Ca2TeF2 in P-3m1, -1% equibiaxial strain in (11-20) by vdW-DF2 (remark: doubtful) => directional harmonic mean hole mass ⟨1/mh*⟩⁻¹ 0.700 m_e
intermetallic Zr6SnBi2 in P-62m by AM05 => mean atomic volume 23 A^3/atom
CrIrGa in P3m1 by r2SCAN => bulk modulus 183 GPa
intermetallic Co2Pt4AuNi in P4mm by r2SCAN => formation energy -0.1 eV/atom
Y4SiGeS2 in Cmmm by MGGAC => density of states within about 0.2 eV of the Fermi energy 0.157 states/eV per atom
La3FeO6 in Cmc21 by LC-ωPBE => onset of the high-absorption region (α ≥ 10/μm) 10.64 eV, reflectivity at 589 nm 6.698 %, n(589 nm) 1.698, k (589 nm) 0.000, n(193 nm) 1.791, k (193 nm) 0.000
FeNi5 in P4/mmm by rMS-RPBEl => density of states within about 0.2 eV of the Fermi energy 0.934 states/eV per atom, spin polarization near the Fermi level -66.88 %, highest spin moment of any atom 2.748 Bohr magnetons
lithium calcium silver chloride LiCa2AgCl6 in R3, external pressure of 2 GPa by HSEsol => calculated lowest direct band-gap energy E_dir 5.226 eV, median optical transition energy 10.71 eV